Simulation summary

- one hydrogen atom on suspended defect-free monolayer 1H-WS₂: r2SCAN+rVV10 (remark: bonds of the sheet break open; the atom probably desorbs more easily than it passes) zero-point correction to the barrier to pass through the sheet from where it lands -0.04 eV